Computed values

| Formula | Symmetry | Case | Functional | Remark | Result |
|---|---|---|---|---|---|
| Sn6AsTe3S2 | C2/m | (010) surface, 6.4 Å film | r²SCAN+SOC | - | density of states within about 0.2 eV of the Fermi level 0.261 states/eV per atom |
| Ni2RhSc4 | R-3m, no. 166 | (0001) facet, film 21.6 angstroms in thickness | GGA-PBEsol | - | density of states within about 0.2 eV of the Fermi level 0.603 states/eV per atom |
| Ga2ScLa | Fm-3m, no. 225 | (110) facet, film 5.0 angstroms in thickness | GGA-PBEsol | - | density of states within about 0.2 eV of the Fermi level 1.084 states/eV per atom |
| AuPdSrSi2 | I-4m2, no. 119 | (100) facet, film 4.3 angstroms in thickness | HISS | doubtful | density of states within about 0.2 eV of the Fermi level 0.403 states/eV per atom |
| Ga5IrSc3 | P-62m, no. 189 | - | HISS | doubtful | density of states within about 0.2 eV of the Fermi level 0.246 states/eV per atom |
| Ga2InN2As | Imm2, no. 44 | (100) facet, film 5.2 angstroms in thickness | r²SCAN+SOC | - | density of states within about 0.2 eV of the Fermi level 0.081 states/eV per atom |
| Ti3Te | - | (111)-oriented film, ca. 7 Å thick | HSE | - | density of states within about 0.2 eV of the Fermi level 1.083 states/eV per atom |
| Fe2Ge | - | (110)-oriented film, thickness of about 11 Å, with substitution of the outermost Fe by Co | BEEF-vdW | - | density of states within about 0.2 eV of the Fermi level 0.938 states/eV per atom; spin polarisation near the Fermi level -54.23 %; largest spin moment on one atom 2.297 μB |
| Al2Zn3Ag3 | C2/m, no. 12 | - | GGA-PBEsol | - | density of states within about 0.2 eV of the Fermi level 0.237 states/eV per atom |
| Pt2PdB | Cmcm | (100) surface, 8.4 Å film | r²SCAN | - | density of states within about 0.2 eV of the Fermi level 0.528 states/eV per atom |
| RuRh | P-3m1 | (10-11) surface, 9.0 Å film | HISS | - | density of states within about 0.2 eV of the Fermi level 0.768 states/eV per atom |
| AgPdZr | P6_3/mmc, no. 194 | (11-20) facet, film 4.7 angstroms in thickness | GGA-PBEsol | - | density of states within about 0.2 eV of the Fermi level 0.815 states/eV per atom |
| NiCuAl3 | R3m | (11-20) surface, 4.2 Å film | r²SCAN+rVV10 | doubtful | density of states within about 0.2 eV of the Fermi level 0.696 states/eV per atom |
| Ni2V3 | I4/mmm, no. 139 | (110) facet, film 3.5 angstroms in thickness | r²SCAN | - | density of states within about 0.2 eV of the Fermi level 1.361 states/eV per atom |
| HfTi2VO8 | Immm | (010) surface, 9.8 Å film | HSE | doubtful: the run may have ended in a false, metastable or unconverged electronic or spin state | density of states within about 0.2 eV of the Fermi level 0.130 states/eV per atom; spin polarisation near the Fermi level 100 % |
| AlZn2Ca4 | R-3m, no. 166 | (10-11) facet, film 8.7 angstroms in thickness | r²SCAN | - | density of states within about 0.2 eV of the Fermi level 0.733 states/eV per atom |
| Si4C | I4_1/amd, no. 141 | - | LDA | - | density of states within about 0.2 eV of the Fermi level 0.098 states/eV per atom |
| AuPdCa2 | P2_1/m, no. 11 | - | HSE | - | density of states within about 0.2 eV of the Fermi level 0.302 states/eV per atom |
| In2Ag3La | P6_3/mmc, no. 194 | (10-10) facet, film 12.4 angstroms in thickness | HSE | doubtful | density of states within about 0.2 eV of the Fermi level 0.376 states/eV per atom |
| ZnCoLa | P-62m, no. 189 | (10-10) facet, film 6.1 angstroms in thickness | r²SCAN | doubtful | density of states within about 0.2 eV of the Fermi level 0.673 states/eV per atom |
| HT-TiPtGe | Pnma | (001) surface, 3.7 Å film | HSE | - | density of states within about 0.2 eV of the Fermi level 0.520 states/eV per atom |
| Ga3PtMg | I4mm, no. 107 | (100) facet, film 7.6 angstroms in thickness | r²SCAN+rVV10 | doubtful | density of states within about 0.2 eV of the Fermi level 0.324 states/eV per atom |
| SnTiSe2Te2 | P2/m, no. 10 | isolated sheet, 1-layer slab | HSE03+SOC | doubtful: the k-mesh, or the interpolation on it, may be too coarse | density of states within about 0.2 eV of the Fermi level 0.201 states/eV per atom |
| Ru5Ti4Si | P4/mmm, no. 123 | (101) facet, film 11.9 angstroms in thickness | r²SCAN | - | density of states within about 0.2 eV of the Fermi level 0.378 states/eV per atom |